Q: What does DFT (LDA) give for PtU (112̄0) (R3̄m, rhombohedral) (slab thickness = 4.3 Å)?
A: The surface energy σ is 2.15 J m⁻².

Q: What does DFT-PBEsol give for CdO₂Sn (100) (P2₁/m, monoclinic) (slab thickness = 11.9 Å)?
A: The ionisation energy is 4.49 eV.

Q: What does DFT (LDA) give for a Se-on-Bi substitution (site 3 of 3) in Bi₃SbY₄ (P2/c, monoclinic) (1 in every 12 substituted) (remark: doubtful: it includes the strain energy of another functional's geometry)?
A: The substitutional energy is -1.85 eV.

Q: What does OFR2 give for NbO₈TiW₂ (Pmmm, orthorhombic)?
A: The DOS within ~0.4 eV of EF is 0.493 states/eV per atom.

Task: estimate the SevenNet-0 (machine-learned potential) result for Fe₆Ge₂Si (101̄0) (P6̄2m, hexagonal) (slab thickness = 5.6 Å).
Answer: surface energy σ 1.64 J m⁻²

Task: estimate the DFT-HSE06 result for a Cd-on-Zn substitution (site 1 of 3) in ordered Hg₀.₄Zn₀.₆Se (Cm, monoclinic) (1 in every 9 substituted) (remark: doubtful: it includes the strain energy of another functional's geometry).
Answer: substitutional energy 0.15 eV

Q: What does DFT-PBEsol give for Co₄Ga₃Zn (110) (P4/mmm, tetragonal) (slab thickness = 6.0 Å)?
A: The DOS within ~0.2 eV of EF is 1.144 states/eV per atom, the spin polarization near the Fermi level is -50.88 % and the largest on-site spin moment is 0.663 Bohr magnetons.

Task: estimate the r²SCAN+SOC result for PtRh (110) (I4₁/amd, tetragonal) (slab thickness = 8.2 Å).
Answer: surface energy σ 2.39 J m⁻²

Task: estimate the vdW-DF2 result for a neutral Ba self-interstitial in AuBa₂ (I4/mmm, tetragonal) (supercell of 27 atoms, under barium-rich conditions) (remark: doubtful: it includes the strain energy of another functional's geometry).
Answer: E_f 2.95 eV

Task: estimate the DFT-PBEsol result for the (110) surface of Ca2LaZn3 (P4/mmm) (10.2 Å film).
Answer: DOS within ~0.2 eV of EF 0.947 states/eV per atom

Task: estimate the r²SCAN+D3(BJ) result for a two-dimensional (2D) nanosheet of As₂O₃ (C2, monoclinic) (4L).
Answer: electron affinity 2.27 eV

Task: estimate the DFT-r2SCAN result for a neutral C antisite on the N site (site 2 of 6) in CHf₆N₆Zr (R3m, rhombohedral) (56 atoms/cell).
Answer: mean radial displacement of the defect's first coordination shell (positive outward) -0.020 Å and largest displacement of a host atom 0.025 Å

Q: What does MACE-MPA-0 (machine-learned potential) give for CuMn₂Ni₂Pd (I4/mmm, tetragonal)?
A: The V/N is 13.1 Å³/atom.

Q: What does DFT-r2SCAN give for a Cd-on-Ge substitution in Fe₁₃Ge₃ (Pm3̄m, cubic) (1 in every 6 substituted)?
A: The DOS within ~0.4 eV of EF is 0.606 states/eV per atom, the spin polarization near the Fermi level is -42.70 %, the total magnetization of the cell is 67.69 Bohr magnetons and the largest on-site spin moment is 2.861 Bohr magnetons.

Q: What does DFT-HSE06 give for delta-Al₃Pd₂ (112̄0) (slab thickness = 8.4 Å)?
A: The work function φ is 4.75 eV.

Q: What does DFT-r2SCAN give for CoNi₂Pd (112̄0) (P3m1, trigonal) (slab thickness = 6.4 Å)?
A: The magnetic moment is 0.96 Bohr magnetons per atom.